Calculated properties

L12 ThRh$_3$(100) contact on cubic GaP(110)
functional: r²SCAN+rVV10 with HSE06 band edges
remark: this method failed a lab check: a barrier's change between two metals on one substrate
n-type SBH: 1.56 eV
p-type SBH: 0.66 eV

Zr5Si3 on Si(111)
functional: r²SCAN with HSE06 band edges
remark: this method failed its lab check
n-type SBH: 0.42 eV
p-type SBH: 0.70 eV

tetragonal HfSiS(001)/cubic Ge(100) interface
functional: r²SCAN+rVV10
d$_{min}$ (film–substrate): 2.56 Å
interface dipole Δ: 0.32 eV

tetragonal NbP(103)/eulytite-type Bi$_4$Ge$_3$O$_{12}$(110) interface
functional: r²SCAN+rVV10
d$_{min}$ (film–substrate): 1.63 Å
interface dipole Δ: 0.43 eV

orthorhombic Ru$_2$Si(100)/rhombohedral Al$_2$O$_3$(0001) interface
functional: r²SCAN+rVV10
remark: this method failed a lab check: work of separation
work of separation (WoS): 1.91 J/m2

MoS$_2$ monolayer contacted by Zn(0001)
functional: r²SCAN+rVV10
unrelaxed work of adhesion: 0.449 J/m2
equilibrium interlayer distance d$_{eq}$: 3.122 Å
work function Φ of the contact: 4.365 eV
shift of the vacuum level caused by the 2D overlayer: 0.299 eV

Ni(111) bonded to Hf-terminated SrHfO$_3$(101) (orthorhombic perovskite type)
functional: r²SCAN+rVV10 with HSE06 band edges
n-type SBH: 2.97 eV

tetragonal Pt$_3$Ge(112) contact on tetragonal Si$_3$Ge(112) [diamond structure (110)]
functional: r²SCAN+rVV10 with HSE06 band edges
remark: this method failed a lab check: a barrier's change between two metals on one substrate
n-type SBH: 0.37 eV
p-type SBH: 0.45 eV

rhombohedral MnTiO$_3$(10-14)/rhombohedral BaTiF$_6$(01-12) interface
functional: r²SCAN+rVV10
work of separation (WoS): 1.06 J/m2
d$_{min}$ (film–substrate): 1.92 Å
interface dipole Δ: 0.39 eV

P63/mmc NbSe2(0001) on P63/m Si3N4(10-10)
functional: r²SCAN+rVV10
d$_{min}$ (film–substrate): 2.45 Å
interface dipole Δ: -0.86 eV

InGaAs$_2$ covered by AlBO$_3$
functional: dielectric-dependent PBE0
remark: a learned potential made the glass; this method failed its lab check
calculated band-gap energy of the gate insulator: 8.479 eV

CsCl-type NdCd(100)/orthorhombic FeAl$_3$Si$_2$(001) interface
functional: r²SCAN+rVV10
work of separation (WoS): 2.98 J/m2
d$_{min}$ (film–substrate): 2.83 Å
work function of NdCd minus that of FeAl$_3$Si$_2$: -1.79 eV